Formula  Space group  System  Method  Remark  Result
Mn2Fe2Pd3Ni  F222, orthorhombic  -  BEEF-vdW  doubtful: it includes the strain energy of another functional's geometry  energy relative to the composition-weighted average of Mn4Pd3Ni and Fe4Pd3Ni in their I4/mmm forms 49.87 meV per atom
Pt2Ga2Al(10-10) slab  P-3m1, trigonal  thickness t = 11.0 Å  r2SCAN  -  ⟨d_NN⟩ 2.493 Å; slab thickness d between the centres of the outermost atoms 9.815 Å; shortest interatomic distance 2.448 Å
TiGa13Al2As16  R3, rhombohedral  -  mBEEF  -  largest on-site spin moment 0.833 μB
ZrCoZn  P-62m  (10-10) surface, 17.6 Å film  MVS  -  vacuum work function 3.75 eV
AgCd2GaSe4  I-42m  As substituting for Se, 1 in 16  CAM-B3LYP  -  theoretical gap between the highest occupied and lowest unoccupied levels 3.032 eV; net magnetic moment of the simulation cell (spin only) 1 μB; largest on-site spin moment 0.338 μB
Hf2TiSnTe8  P2/m  -  r²SCAN+D3(BJ)  -  E_form -0.71 eV/atom
ZrSHCl  R3m, rhombohedral  neutral point defect V_Cl, 28-atom simulation cell, with respect to the elemental phases  r²SCAN+D3(BJ)  -  E_f 3.93 eV
Zr6SiSb2(10-10) slab  P-62m, hexagonal  thickness t = 19.5 Å  optPBE-vdW  -  N(E) within ~0.2 eV of E_F 0.659 states/eV per atom
CaCu4Zn2(101) slab  I4/mmm, tetragonal  thickness t = 11.7 Å  r²SCAN+D4  doubtful  N(E) within ~0.2 eV of E_F 0.297 states/eV per atom
Ba2Pd4Zn3Ga  P-4m2, tetragonal  neutral point defect Ga_Zn (4-fold site), 30-atom simulation cell, with respect to the elemental phases  PBEsol  -  E_f -0.37 eV
MgSc2Si2  P4/mbm  -  SCAN+rVV10  doubtful: it includes the strain energy of another functional's geometry  E_form -0.72 eV/atom
HfPt8  I4/mmm, tetragonal  -  PET-MAD-S 1.6 (machine-learned potential)  -  isotropic shear modulus μ (Hill approximation) 83.85 GPa; aggregate Young's modulus Y (VRH) 222.9 GPa; second-order elastic constant C11 329.4 GPa; second-order elastic constant C12 150.9 GPa; second-order elastic constant C13 173.2 GPa; second-order elastic constant C33 302.0 GPa
DyAgSn(10-10) slab  P63mc, hexagonal  thickness t = 4.1 Å  PBEsol  -  vacuum work function 4.12 eV
Hf3ZrO8  Pm, monoclinic  -  LDA  doubtful: it includes the strain energy of another functional's geometry  energy relative to the composition-weighted average of HfO2 and ZrO2 in their Pnma forms 0.948 meV per atom
Sn2SiGe2  P1, triclinic  neutral point defect V_Si (next to 3 Ge and 1 Sn), periodic cell with 30 atoms  HSE06  -  N(E) within ~0.4 eV of E_F 0.137 states/eV per atom
ScMnGe  P4/nmm, tetragonal  -  r2SCAN  doubtful  E_form -0.68 eV/atom
Sc3PtGa2Al3  P-62m, hexagonal  -  r2SCAN  -  lattice parameter a 6.677 Å; unit-cell edge length c 4.109 Å; ρ 5.761 g/cc; ⟨d_NN⟩ 2.669 Å; shortest interatomic distance 2.593 Å
YScPt  P-62m, hexagonal  -  rev-vdW-DF2  -  N(E) within ~0.2 eV of E_F 1.064 states/eV per atom
Ru3PtAl4(11-20) slab  R-3m, rhombohedral  thickness t = 10.5 Å  r2SCAN  -  ⟨d_NN⟩ 2.546 Å; slab thickness d between the centres of the outermost atoms 8.496 Å; shortest interatomic distance 2.528 Å
CaThI6  C2/m, monoclinic  sheet, layer number N = 1  rVV10  -  CBM depth below vacuum 3.70 eV
Sc4RhNi2(0001) slab  R-3m, rhombohedral  thickness t = 21.6 Å  LDA  -  N(E) within ~0.2 eV of E_F 0.622 states/eV per atom
La2AuSi2  C2/m, monoclinic  -  r2SCAN  -  mean atomic volume 24.2 Å³ per atom
CrGaSe3  P21/m, monoclinic  sheet, N = 2 layers  LDA  -  CBM depth below vacuum 5.03 eV
Nb2AlC MAX phase  P63/mmc  Lu substituting for Nb, 1 in 16  r2SCAN  -  N(E) within ~0.4 eV of E_F 0.339 states/eV per atom
TaPt2Se2S3Te  Cm, monoclinic  -  r²SCAN+D3(BJ)  -  N(E) within ~0.4 eV of E_F 0.253 states/eV per atom; energy relative to the composition-weighted average of TaPt2Se5Te and TaPt2S5Te in their Cm forms -29.70 meV per atom
Nb2WReSe8  Pmm2  neutral Se vacancy (site 3 of 4), 24-atom cell  PBEsol+DMFT  -  largest long-lived d-shell local moment in the paramagnetic state 0.243 μB; highest instantaneous on-site magnetic moment of the d electrons 1.714 μB
SnSi2Ge3  P63mc, hexagonal  neutral point defect V_Si (site 2 of 2), 36-atom simulation cell, with respect to the elemental phases  TPSS  doubtful: it includes the strain energy of another functional's geometry  E_f 0.15 eV
Hf2Sn3S4Se6  P3m1, trigonal  -  r²SCAN+D3(BJ)  -  lattice parameter a 3.737 Å; unit-cell edge length c 30.55 Å
TiPt5P  P4/mmm  Te substituting for P, 1 in 4  LDA  doubtful: it includes the strain energy of another functional's geometry  energy of substitution 2.73 eV
SrYSb  I4/mmm, tetragonal  -  PBEsol  -  mean atomic volume 32.0 Å³ per atom
ScMnFeB2  I-4m2  -  r2SCAN  doubtful: it includes the strain energy of another functional's geometry  E_form -0.46 eV/atom
Sn3Pt2S10  C2/m, monoclinic  point defect As_S (site 1 of 5), 1/30 substitution  r²SCAN+D3(BJ)  -  lattice parameter a 13.17 Å; b 3.623 Å; unit-cell edge length c 13.67 Å; average of the 3 shortest interatomic distances from the doping site 2.649 Å; relative change in volume per atom -0.608 %